DFT results

According to r²SCAN, 51R-SiC (space group R3m) (+3.6% uniaxial strain along [0001]) has a computed band-gap energy of 2.21 eV. As measured, unstrained SiC (phase not stated) has a band gap of 3.23 eV (one of several polytypes).
According to DFT-LDA, Ge3SSe3Te2 (space group P3m1) (-3.6% biaxial strain in the (0001) plane, other dimensions held) has a computed band-gap energy of 0.00 eV.
At the DFT-LDA level, chromium dinitride (space group P-6m2) shows a computed band-gap energy of 0.68 eV.
According to HSE, Ca$_4$Zn$_2$N$_2$BiSb (space group P4/mmm) ([001]–[110] shear strain: +3%) has a computed band-gap energy of 0.00 eV.